Q: What does SCAN+rVV10 give for substitutional As on the N site (AsN) (site 2 of 6) in trigonal TaW4MoN6 in No. 156 (site fraction 1/24) (remark: doubtful: it includes the strain energy of another functional's geometry)?
A: The substitution energy is 0.97 eV.

Task: estimate the DFT-HSE06 result for substitutional Cd on the Al site (CdAl) (10-fold site) in orthorhombic PdAl2 in No. 62 (site fraction 1/16).
Answer: substitution energy 0.43 eV

Task: estimate the DFT-HSE06 result for triclinic ordered AgInTe0.75Se1.25 in No. 1.
Answer: mean distance from Te to its 4 nearest neighbours 2.793 Å

Task: estimate the DFT-HSE06 result for the (010) face of orthorhombic CuSbS in No. 62 (t_film = 5.9 Å).
Answer: ionization potential 5.38 eV

Task: estimate the PET-OMAD-S (machine-learned potential) result for Mg6Si3Ge in Amm2.
Answer: bulk modulus 57 GPa

Q: What does DFT-PBEsol give for substitutional N on the O site (NO) (site 3 of 3) in tetragonal KLaTi2O6 in No. 123 (4.17% N doping)?
A: The net spin moment of the cell is 1.002 μB and the largest spin moment on one atom is 0.419 μB.

Task: estimate the DFT-r2SCAN result for Sb substituting for Sn in Y5Sn3 in P63/mcm (1 in 12).
Answer: substitution energy -0.66 eV

Task: estimate the DSH result for substitutional Ce on the Ti site (CeTi) in ramsdellite TiO2 (site fraction 1/8).
Answer: calculated widest gap near the Fermi level 5.305 eV and calculated gap between filled and empty levels 5.305 eV
In the lab, undoped TiO2 (anatase, I41/amd) shows a band gap of 3.2 eV.